Calculated properties

r²SCAN gives interstitial fluorine (F(i)) diffusion in cubic CoSi2 (cobalt disilicide) (#225) (at the top of the highest barrier on the 3D diffusion pathway, 1 Si and 1 Co neighboring F) a lower F vibrational frequency ħω normal to the jump path in a rigid host lattice of 35 meV and a ħω of F (stiffer of two modes perpendicular to the path, fixed host) of 70 meV. PBEsol on r2SCAN geometries predicts that a recoiling P atom in InP (F-43m) (bonded to 4 In, 144-atom cell at 0 K, kicked about 3° off [-1-1-1], 3° from pointing at a bonded neighbour, on a line that passes 0.1 Å from the In atom 2.5 Å ahead, one trajectory after a recoil of 17.2 eV) (remark: not checked against measurements) has an excess energy of the relaxed damaged cell over the undamaged cell of 4.84 eV. DD-PBE0 on HSE06 geometries predicts that vanadium replacing aluminum in wurtzite aluminum nitride (q = +1, S = 1/2, approximate Cs symmetry) (remark: sensitive to the k-mesh) has a total aluminum spin population of 0.03 electrons, a total nitrogen spin population of 0.00 electrons and a total vanadium spin population of 0.96 electrons. r²SCAN gives La solute atom at the [1-10]-axis Σ3 symmetric tilt CSL boundary on the (111) plane of bcc Mo (0.69 nm² per solute atom) (remark: only its sign was checked against measurements) a Rice-Wang strengthening energy per solute atom (positive = strengthening, negative = embrittling), solute in its most stable site on either fracture surface of -3.38 eV and a change in work of separation per unit area (solute at its most stable site on either fracture surface) of -0.79 J/m2. rev-vdW-DF2 predicts that H2O on the Si-terminated (10-12) surface of NbSi2 precovered with 13.7 O/nm² (simulation cell of 1.53 nm² in the surface plane) (remark: the surface itself rearranges; the layer rearranges into a lower form than its reference; the layer has a lower arrangement that the search missed; may include a further rebuilding of the surface) has a net QTAIM charge on the adsorbate of -0.01 e, a ΔΦ_ads of -0.42 eV and a maximum harmonic vibrational wavenumber of the adsorbate of 3581 cm-1. PBEsol on HSE06 geometries gives Au on Si's site next to interstitial Li in diamond cubic Si (Fd-3m) (charge -1, spin 1/2, about C1 symmetry, nucleus: Si with 4 Si at 2.35 to 2.37 Å, 5.88 Å from the atom with the most spin) (remark: the isotropic part lacks core polarization) an isotropic ²⁹Si hyperfine parameter A_iso of -17.6 MHz and an anisotropic ²⁹Si hyperfine constant b (A∥ = a + 2b) of -3.12 MHz. ωB97X-D3(BJ) predicts that the transition state of the gas-phase ligand exchange Cu(dmap)2 + Al(CH3)3 → Cu(dmap)(CH3) + Al(dmap)(CH3)2 (doublet path; dmap: 1-dimethylamino-2-propoxide) has an Al-O distance (forming bond) of 1.80 angstrom and a Mayer's bond order for the nascent aluminum-oxygen bond of 0.87. transition-state theory on r2SCAN+rVV10 predicts that the reaction N-H* + TiCl4 → N-TiCl3* + HCl (first ligand exchange) on GaN(10-10), with one NH2 on each top Ga and one H on each top N (0.99 nm² cell) (remark: this method missed its lab check on barriers; a higher saddle may lie on the way; the products lie above the transition state) has a common logarithm of the rate coefficient in s⁻¹ for reaction from the adsorbed state at T = 100 °C of -0.3, a common logarithm of the rate coefficient in s⁻¹ for reaction from the adsorbed state at T = 200 °C of 2.3, a common logarithm of the rate coefficient in s⁻¹ for reaction from the adsorbed state at T = 300 °C of 4.0 and a common logarithm of the rate coefficient in s⁻¹ for reaction from the adsorbed state at T = 400 °C of 5.2. PBEsol on HSE06 geometries gives Mg on Al's site next to N on O's site in alpha-Al2O3 (R-3c) (charge 0, spin 1, about C1 symmetry) (remark: such values missed their lab check; not corrected for spin contamination) an electron spin dipole-dipole part of the fine-structure parameter D of 32756 MHz and a magnitude of the zero-field splitting parameter E (spin-spin contribution only) of 443 MHz. r²SCAN gives Pt migration by the vacancy mechanism in VN (P-6m2) (on N's site, paired with a vacancy of N, rich limits set by the pure elements or spontaneous vacancies, ignoring other compounds) (remark: this method missed its lab check; may not be converged with the cell's size; an upper bound; diffusion in real samples may be far faster) an Ea for diffusion, equilibrium cv, V-rich of 3.72 eV and an Ea for diffusion, equilibrium cv, N-rich of 6.43 eV. HSE06-D3(BJ)//r2SCAN+rVV10 gives the reaction CH3* → CH3(g) (desorption of a radical) at a surface Si atom on 3C-SiC(001)-2×1 with the rest of the surface covered by H (next to an H-covered Si atom, in-plane cell area 1.52 nm²) (remark: not checked against measurements) an energy of desorption of 3.68 eV. RPBE on rescaled r2SCAN geometries gives chlorine at an interstitial site in cubic RuTi (#221) (p(HCl) = p(H2) = 1 bar, assuming no compound formation) (remark: not checked against measurements) a log10 of the chlorine solubility (atoms per host atom) at 100 °C of -87.2, a log10 of the chlorine solubility (atoms per host atom) at 400 °C of -50.7 and a log10 of the chlorine solubility (atoms per host atom) at 800 °C of -33.7. GGA-PBEsol gives randomly placed Os atoms on Al sites in cubic OsAl (#221) (defect concentration 12% on the Al sublattice, 6.1 per 100 sites overall, FM starting configuration) (remark: some moments ended antiparallel, which may not be the lowest order; relaxed without spin) a mean absolute value of the on-site magnetic moments mi of 0.02 μ_B and a largest absolute magnetic moment on any atom of 0.98 μ_B. RPBE//rev-vdW-DF2 gives the reaction SiH3CH3* → SiH2CH3* + H* on Si-terminated Mo3Si(110) precovered with 8.9 Cl per nm² (1.35 nm² cell) (remark: not checked against measurements; the layer rearranges into a higher form than its reference, and a lower one may exist) a ΔE_rxn (species adsorbed separately) of 1.62 eV. r²SCAN gives an O atom (bonded to 2 Ga and 1 Zn at 1.82 to 1.97 Å) in Ga-Zn-O in the amorphous phase (Ga:Zn at. ratio 2:1) (defect-free quenched configuration #4) (remark: such values missed their lab check; a learned potential made the glass) a ¹⁷O C_Q of 6.06 MHz and an asymmetry ηQ of the quadrupole coupling tensor of 0.29. HSE06 on r2SCAN geometries predicts that an O atom (bonded to 3 In and 1 Zn; 2.85 Å from the defect) at an O vacancy holding one H (charge -1; as H on metal; the missing O was bonded to 4 In; nearest metals In at 1.9 Å, In at 2.0 Å, In at 2.3 Å, In at 2.9 Å and Zn at 3.7 Å) in In-Zn-O in the amorphous phase (In:Zn at. ratio 5:1) (remark: such values missed their lab check; a learned potential made the glass; it may ionize in a larger cell; metals trap two of the electrons, and in HSE06 such forms are almost never as stable as charge +1) has a ¹⁷O C_Q of 4.84 MHz. GGA-PBEsol predicts that the band of the antisymmetric Mo-F stretch of F bonded to Mo (one mode per cell) at the reacting site after the step MoF6 → MoF5* + F* on (-111)-oriented monoclinic HfO2 with a bare surface (lateral cell size 1.3 nm²) (remark: not checked against measurements; other bonds also changed, which the equation doesn't show; the product may have lower forms) has an infrared intensity per cell for polarization perpendicular to the surface of 0.0 km/mol. RPBE//rev-vdW-DF2 predicts that CHCHCHCHCH* → CHCHCH* + C2H2* on Al-terminated NiAl(100) has an Ea from the adsorbed reactant of 0.70 eV. binary-encounter-Bethe (BEB) theory on Hartree-Fock orbitals with an ωB97M-V threshold gives gaseous InHF2 (name: difluorohydridoindium) (remark: this method missed its lab check) a peak electron-impact total ionization cross section (TICS) of 5.87 Å². PBEsol ΔSCF on r2SCAN+rVV10 geometries gives a surface O atom (bonded to 2 Zn, and to Zn of the adsorbate; 0.2 Å above the adsorbate-free surface's top heavy atom) beside the adsorbed product of the step O-ZnMe* + H2O → O-Zn(OH)* + CH4 (earlier: ZnMe2 binds at O-H and loses Me as CH4) on hydroxylated (0001) surface of wurtzite ZnO with 5.6 bridging OH groups per nm² (adsorbate coverage of 0.92 per nm²) (remark: its lab check passed, but had no case like this; the slab has an unscreened polarization field; the slab's own field lowers the top's lines by roughly 0.2 eV against the substrate's; the product may have lower forms) a BE(O 1s) relative to E_vac of the surface prior to adsorption (single-line experimental calibration) of 532.80 eV and a ΔBE(O 1s) vs. the substrate peak of -0.72 eV. TASK gives a Si dangling bond (backed by two C and one N) with B in place of the Si near the interface of nitrided SiO2 on 4H-SiC(11-20) (0.7 Å into the 4H-SiC from interface 2) (remark: one site in one model; shallow levels aren't counted) a stable net charge throughout the forbidden gap of the 4H polytype of SiC of 0.00 e. optB88-vdW//rev-vdW-DF2 predicts that the reaction Ru(acac)2(CO)2(g) → Ru(s) + 3 C2H4(g) + 6 CO(g) + H2(g) (acac: acetylacetonate) (remark: this method missed its lab check, putting depositions too far uphill) has an electronic energy change of the reaction, ΔE of 8.95 eV, a Gibbs free energy of reaction at 200 °C and 1 bar partial pressure of each gas of 1.48 eV, a Gibbs free energy of reaction at 300 °C and 1 bar partial pressure of each gas of 0.10 eV and a Gibbs free energy of reaction at 400 °C and 1 bar partial pressure of each gas of -1.26 eV. r2SCAN ΔSCF gives the selenium self-interstitial in zinc-blende ZnSe (#216) (charge 0, atom: Se with 1 Se at 2.33 Å and 2 Zn at 2.37 to 2.47 Å, part of the defect) (remark: such values missed their lab check, which had only other elements) a Se 3d binding energy shift with respect to the pristine bulk of -0.24 eV, an initial-state contribution to the Se 3d core-level shift relative to the perfect crystal of -0.17 eV and a core-hole screening component of the selenium 3d XPS chemical shift vs. the defect-free crystal of -0.07 eV. ωB97M-V/C-PCM//B3LYP-D4 gives the aqueous cleavage of the Si-O bond of SiF-O at a corner of the prism Si6O9, on the edge between its two triangles, whose other corners bear H (a cluster model of SiO2) by F⁻ (plus 3 explicit H2O, etchant conc. 1 M, proceeding associatively on a path other than the lowest found) (remark: this method missed its lab check) a ΔG‡(25 °C, largest rise from reactants or any earlier minimum) of 59.2 kJ mol⁻¹.